Computed values

According to PBE0-D3(BJ)/SMD//B3LYP-D4, the wet-etch step in which aqueous F⁻ breaks the Si-Ge bond of the SiGe cluster model SiH(GeH3)(OH)-GeH3 (3 added explicit waters, c(etchant) = 1 mol/L, along the associative path) (remark: this method missed its lab check; the change with temperature is unreliable; ωB97M-V's barriers for Ge and SiGe are far above those from measured etch rates) has a log10 of the Eyring rate constant per bond (s⁻¹) at 80 °C and 1 M etchant of 4.9.

According to r²SCAN-D4/SMD//B3LYP-D4, the Si-O bond-breaking step in PSG wet etching by aqueous H3PO4 (cluster model Si(OH)3-OPO(OH)2) (3 added explicit waters, c(etchant) = 1 mol/L, along the associative path) (remark: this method missed its lab check; the change with temperature is unreliable) has a log10 of the Eyring rate constant per bond (s⁻¹) at 80 °C and 1 M etchant of 7.9 and a log10 of the Eyring rate constant per bond (s⁻¹) at 160 °C and 1 M etchant of 7.6.

At the PBE0-D3(BJ)/SMD//B3LYP-D4 level, SiGe etching by aqueous OH⁻ plus N(CH3)4⁺ (cluster Ge(SiH3)(OH)2-SiH3, Ge-Si bond broken) (with 3 extra water molecules treated explicitly, 1 mol L⁻¹ preassembled etchant, via an associative pathway) (remark: this method missed its lab check; the change with temperature is unreliable; ωB97M-V's barriers for Ge and SiGe are far above those from measured etch rates) shows a common logarithm of the transition-state theory (TST) rate per bond per second with 1 molar pre-associated etchant at 80 °C of 1.6.

According to ωB97M-V/C-PCM//B3LYP-D4, Si nitride Si-N scission by HF (Si(OH)3-NHSi(OH)3 cluster, aqueous phase) (3 added explicit waters, c(etchant) = 1 mol/L, along the associative path) (remark: this method missed its lab check; the change with temperature is unreliable; ωB97M-V's Si-N barriers are far below those from measured etch rates) has a log10 of the Eyring rate constant per bond (s⁻¹) at 80 °C and 1 M etchant of 4.8.

At the ωB97M-V/C-PCM//B3LYP-D4 level, the oxidative attack of aqueous HO2⁻ on the Ge–Si bond of the GeH(GeH3)2–SiH3 cluster model of SiGe (3 extra explicit H2O, [etchant] = 1 M, multistep oxidation pathway) (remark: this method missed its lab check; the change with temperature is unreliable; ωB97M-V's barriers for Ge and SiGe are far above those from measured etch rates) shows a log10 of the Eyring rate constant per bond (s⁻¹) at 80 °C and 1 M etchant of 6.8.

At the r²SCAN-D4/SMD//B3LYP-D4 level, the aqueous cleavage of the Si-O bond of Si(CH3)3-OSiH3 (a cluster model of a low-k organosilicate) by H3PO4 (3 further explicit waters, etchant at 1 mol/L, direct path with no adduct) (remark: this method missed its lab check; the change with temperature is unreliable) shows a log10 of the Eyring rate constant per bond (s⁻¹) at 80 °C and 1 M etchant of -4.1 and a log10 of the Eyring rate constant per bond (s⁻¹) at 160 °C and 1 M etchant of -2.7.

According to PBE0-D3(BJ)/SMD//B3LYP-D4, the splitting of the silicon–nitrogen bond of Si(OH)2-NH in the Si(OH)2NH(SiH2NH) ring, a molecular model of silicon nitride, through H3O⁺-mediated acid hydrolysis in water (3 added explicit waters, c(etchant) = 1 mol/L, along the associative path) (remark: this method missed its lab check; the change with temperature is unreliable; ωB97M-V's Si-N barriers are far below those from measured etch rates) has a log10 of the Eyring rate constant per bond (s⁻¹) at 80 °C and 1 M etchant of 10.1 and a log10 of the Eyring rate constant per bond (s⁻¹) at 160 °C and 1 M etchant of 9.1.

According to ωB97M-V/C-PCM//B3LYP-D4, the HF-aided aqueous reaction of water with the SiO2 model cluster Si(OH)2F-OSi(OH)3 that breaks the Si–O bond (3 added explicit waters, c(etchant) = 1 mol/L, along the associative path) (remark: this method missed its lab check; the change with temperature is unreliable) has a log10 of the Eyring rate constant per bond (s⁻¹) at 80 °C and 1 M etchant of -2.4.